{"formula": "SnSeTe", "sg": "P1, no. 1", "xc": "LDA", "calculated band gap [eV]": 0.00}
{"formula": "SnS₂", "case": "two-dimensional structure", "xc": "LDA", "remark": "without LO-TO splitting", "highest zone-center phonon frequency [cm⁻¹]": 362}
{"formula": "Sc₂NiGa", "sg": "P4/mmm, no. 123", "xc": "MACE-MPA-0 (machine-learned potential)", "volume [Å³ per atom]": 17.4}
{"formula": "CsH", "sg": "Pm3̄m, no. 221", "case": "+2% biaxial strain in the (111) plane", "expt.": "CsH (Fm-3m): band gap 4.4 eV (at zero pressure)", "xc": "GW (G₀W₀@PBE)", "calculated smallest direct gap [eV]": 4.413}
{"formula": "Co₂AlSi₂", "sg": "P3̄m1, no. 164", "case": "+2.25% shear strain between [1-100] and [11-20]", "xc": "MS-B86bl", "density of states within about 0.2 eV of the Fermi level [states/eV per atom]": 0.290}
{"formula": "FeIr4Cd3", "sg": "P4/mmm", "xc": "HSE06", "lowest optical phonon at the zone centre (negative if imaginary) [cm⁻¹]": 34.26}
{"formula": "LiBa2Fe2N3", "sg": "C2/c", "xc": "r2SCAN", "formation energy [eV per atom]": -0.69}
{"formula": "Fe₆AlSi", "sg": "P4/mmm, no. 123", "xc": "PBEsol", "lowest optical phonon at the zone centre (negative if imaginary) [cm⁻¹]": 162.5}
{"formula": "L12 CrPd3", "sg": "Pm-3m", "case": "-0.8% biaxial strain in the (001) plane", "xc": "r2SCAN", "density of states within about 0.4 eV of the Fermi level [states/eV per atom]": 1.089, "largest spin moment on one atom [μB]": 3.554, "energy relative to the unstrained cell [meV/atom]": 0.927, "mean in-plane stress, positive in tension [GPa]": -1.321}
{"formula": "Sc₄ZrZn₅", "sg": "P4/mmm, no. 123", "xc": "HSE12s", "volume [Å³ per atom]": 19.0}
{"formula": "PdNi₂In", "sg": "I4̄m2, no. 119", "xc": "r2SCAN", "density [g/cm³]": 10.14, "mean distance to the nearest neighbour [Å]": 2.676, "lattice constant a [Å]": 3.879, "lattice constant c [Å]": 7.373, "mean distance from the Pd site to its 12 nearest neighbours [Å]": 2.698}
{"formula": "Au₆CdPb", "sg": "Pmm2, no. 25", "xc": "HSE06", "elastic Debye temperature [K]": 119.7}